{"formula": "orthorhombic (Pca2_1) Hf₀.₅Zr₀.₅O₂(001) ferroelectric capacitor with W(110) electrodes at zero bias", "case": "8 cation planes thick, ordered alloy, bcc W strained to fit the film, abrupt single-domain model, polarization counted from cubic fluorite, polarized from bottom to top, with one O moved from the film's outermost layer into the electrode at the top interface, one per 79 Å², neutral cell, planes counted from the interface that the polarization points away from", "xc": "r²SCAN+rVV10", "remark": "not checked against measurements", "cation ⟨q_Bader⟩ in cation layer 1 [e]": 2.45, "cation ⟨q_Bader⟩ in cation layer 2 [e]": 2.67, "cation ⟨q_Bader⟩ in cation layer 3 [e]": 2.67, "cation ⟨q_Bader⟩ in cation layer 4 [e]": 2.67, "cation ⟨q_Bader⟩ in cation layer 5 [e]": 2.67, "cation ⟨q_Bader⟩ in cation layer 6 [e]": 2.67}
{"formula": "shorted MFM stack of RuAl(110)/o-Hf₀.₅Zr₀.₅O₂(001) (Pca21)/RuAl(110)", "case": "8 cation planes thick, ordered alloy, CsCl-type RuAl strained to fit the film, abrupt single-domain model, polarization counted from cubic fluorite, polarized from bottom to top, with one O vacancy in the outermost layer at the bottom interface, one per 79 Å², neutral cell, planes counted from the interface that the polarization points away from", "xc": "r²SCAN+rVV10", "remark": "not checked against measurements", "cation ⟨q_Bader⟩ in cation layer 1 [e]": 2.45, "cation ⟨q_Bader⟩ in cation layer 2 [e]": 2.67, "cation ⟨q_Bader⟩ in cation layer 3 [e]": 2.67, "cation ⟨q_Bader⟩ in cation layer 4 [e]": 2.67, "cation ⟨q_Bader⟩ in cation layer 5 [e]": 2.67, "cation ⟨q_Bader⟩ in cation layer 6 [e]": 2.67}
{"formula": "wurtzite-structured Al₀.₆₇Sc₀.₃₃N(0001) thin film with ruthenium (0001) top and bottom electrodes shorted together", "case": "6 cation planes thick, ordered alloy with zigzag chains of the rarer cation, hcp Ru strained to fit the film, abrupt single-domain model, planes counted from the interface that the polarization points away from", "xc": "r²SCAN+rVV10", "remark": "not checked against measurements", "cation ⟨q_Bader⟩ in cation layer 1 [e]": 2.20, "cation ⟨q_Bader⟩ in cation layer 2 [e]": 2.23, "cation ⟨q_Bader⟩ in cation layer 3 [e]": 2.23, "cation ⟨q_Bader⟩ in cation layer 4 [e]": 2.22, "cation ⟨q_Bader⟩ in cation layer 5 [e]": 2.22, "cation ⟨q_Bader⟩ in cation layer 6 [e]": 2.12}
{"formula": "a shorted capacitor of tetragonal (P4mm) PbTiO3 (001) between Pt(001) electrodes", "case": "17 cation planes thick, ending in PbO, fcc Pt strained to fit the film, abrupt single-domain model, planes counted from the interface that the polarization points away from", "xc": "r²SCAN+rVV10", "remark": "not checked against measurements", "cation ⟨q_Bader⟩ in cation layer 1 [e]": 1.43, "cation ⟨q_Bader⟩ in cation layer 2 [e]": 2.29, "cation ⟨q_Bader⟩ in cation layer 3 [e]": 1.43, "cation ⟨q_Bader⟩ in cation layer 4 [e]": 2.29, "cation ⟨q_Bader⟩ in cation layer 5 [e]": 1.43, "cation ⟨q_Bader⟩ in cation layer 6 [e]": 2.29}
{"formula": "short-circuited thin-film capacitor of (001)-oriented P4mm KNbO₃ contacted by the VO₂ planes of two SrVO₃(001) electrodes", "case": "17 cation planes thick, ending in KO, cubic perovskite SrVO3 strained to fit the film, abrupt single-domain model, planes counted from the interface that the polarization points away from", "xc": "r²SCAN+rVV10", "remark": "not checked against measurements", "cation ⟨q_Bader⟩ in cation layer 1 [e]": 0.84, "cation ⟨q_Bader⟩ in cation layer 2 [e]": 2.84, "cation ⟨q_Bader⟩ in cation layer 3 [e]": 0.83, "cation ⟨q_Bader⟩ in cation layer 4 [e]": 2.85, "cation ⟨q_Bader⟩ in cation layer 5 [e]": 0.83, "cation ⟨q_Bader⟩ in cation layer 6 [e]": 2.85}
{"formula": "Rh(111)/Pca2_1-ZrO₂(111)/Rh(111) junction in short circuit", "case": "6 cation planes thick, fcc Rh strained to fit the film, abrupt single-domain model, polarization counted from cubic fluorite, planes counted from the interface that the polarization points away from", "xc": "r²SCAN+rVV10", "remark": "not checked against measurements", "cation ⟨q_Bader⟩ in cation layer 1 [e]": 2.60, "cation ⟨q_Bader⟩ in cation layer 2 [e]": 2.68, "cation ⟨q_Bader⟩ in cation layer 3 [e]": 2.68, "cation ⟨q_Bader⟩ in cation layer 4 [e]": 2.68, "cation ⟨q_Bader⟩ in cation layer 5 [e]": 2.68, "cation ⟨q_Bader⟩ in cation layer 6 [e]": 2.54}
{"formula": "a shorted capacitor of polar (Pca21) ZrO2 (001) between N-ended WN(0001) electrodes", "case": "8 cation planes thick, NiAs-type WN strained to fit the film, abrupt single-domain model, polarization counted from cubic fluorite, planes counted from the interface that the polarization points away from", "xc": "r²SCAN+rVV10", "remark": "not checked against measurements; the electrode is strained by up to 6.8%; an electrode reconstructed", "cation ⟨q_Bader⟩ in cation layer 1 [e]": 2.65, "cation ⟨q_Bader⟩ in cation layer 2 [e]": 2.67, "cation ⟨q_Bader⟩ in cation layer 3 [e]": 2.67, "cation ⟨q_Bader⟩ in cation layer 4 [e]": 2.67, "cation ⟨q_Bader⟩ in cation layer 5 [e]": 2.68, "cation ⟨q_Bader⟩ in cation layer 6 [e]": 2.68}
{"formula": "short-circuited TiN(111)/AlN(0001)/TiN(111) capacitor with a wurtzite film and Ti-terminated electrodes", "case": "12 cation planes thick, rock-salt TiN strained to fit the film, abrupt single-domain model, planes counted from the interface that the polarization points away from", "xc": "r²SCAN+rVV10", "remark": "not checked against measurements", "cation ⟨q_Bader⟩ in cation layer 1 [e]": 2.39, "cation ⟨q_Bader⟩ in cation layer 2 [e]": 2.40, "cation ⟨q_Bader⟩ in cation layer 3 [e]": 2.40, "cation ⟨q_Bader⟩ in cation layer 4 [e]": 2.40, "cation ⟨q_Bader⟩ in cation layer 5 [e]": 2.40, "cation ⟨q_Bader⟩ in cation layer 6 [e]": 2.40}
{"formula": "polar tetragonal (P4mm) KNbO₃(001) slab between the (001) faces of two short-circuited silver electrodes", "case": "17 cation planes thick, ending in NbO2, fcc Ag strained to fit the film, abrupt single-domain model, polarity named as it started, planes counted from the interface that the polarization points away from", "xc": "r²SCAN+rVV10", "remark": "not checked against measurements; the film lost most of its polarization as it relaxed", "cation ⟨q_Bader⟩ in cation layer 1 [e]": 2.68, "cation ⟨q_Bader⟩ in cation layer 2 [e]": 0.83, "cation ⟨q_Bader⟩ in cation layer 3 [e]": 2.80, "cation ⟨q_Bader⟩ in cation layer 4 [e]": 0.83, "cation ⟨q_Bader⟩ in cation layer 5 [e]": 2.82, "cation ⟨q_Bader⟩ in cation layer 6 [e]": 0.83}
{"formula": "shorted FeCAP made of (001)-oriented Pca21 HfO₂ and (0001)-oriented, boron-terminated ZrB₂ electrodes", "case": "8 cation planes thick, AlB2-type ZrB2 strained to fit the film, abrupt single-domain model, polarization counted from cubic fluorite, planes counted from the interface that the polarization points away from", "xc": "r²SCAN+rVV10", "remark": "not checked against measurements", "cation ⟨q_Bader⟩ in cation layer 1 [e]": 2.54, "cation ⟨q_Bader⟩ in cation layer 2 [e]": 2.66, "cation ⟨q_Bader⟩ in cation layer 3 [e]": 2.66, "cation ⟨q_Bader⟩ in cation layer 4 [e]": 2.66, "cation ⟨q_Bader⟩ in cation layer 5 [e]": 2.66, "cation ⟨q_Bader⟩ in cation layer 6 [e]": 2.66}
{"formula": "polar o-phase (Pca21) HfO₂(001) capacitor with NiO₂-terminated LaNiO₃(001) top and bottom electrodes shorted together", "case": "8 cation planes thick, cubic perovskite LaNiO3 strained to fit the film, abrupt single-domain model, polarization counted from cubic fluorite, planes counted from the interface that the polarization points away from", "xc": "r²SCAN+rVV10", "remark": "not checked against measurements; the electrode is strained by up to 6.6%; an electrode reconstructed", "cation ⟨q_Bader⟩ in cation layer 1 [e]": 2.65, "cation ⟨q_Bader⟩ in cation layer 2 [e]": 2.66, "cation ⟨q_Bader⟩ in cation layer 3 [e]": 2.66, "cation ⟨q_Bader⟩ in cation layer 4 [e]": 2.66, "cation ⟨q_Bader⟩ in cation layer 5 [e]": 2.66, "cation ⟨q_Bader⟩ in cation layer 6 [e]": 2.66}
{"formula": "wurtzite Al₀.₆₇Sc₀.₃₃N(0001) thin-film capacitor with its top and bottom Ta(111) electrodes shorted together", "case": "8 cation planes thick, ordered alloy with zigzag chains of the rarer cation, bcc Ta strained to fit the film, single domain, planes counted from the interface that the polarization points away from", "xc": "r²SCAN+rVV10", "remark": "not checked against measurements; the electrode is strained by up to 5.3%; an electrode reconstructed; an interface reacted", "cation ⟨q_Bader⟩ in cation layer 1 [e]": 2.20, "cation ⟨q_Bader⟩ in cation layer 2 [e]": 2.22, "cation ⟨q_Bader⟩ in cation layer 3 [e]": 2.23, "cation ⟨q_Bader⟩ in cation layer 4 [e]": 2.23, "cation ⟨q_Bader⟩ in cation layer 5 [e]": 2.23, "cation ⟨q_Bader⟩ in cation layer 6 [e]": 2.23}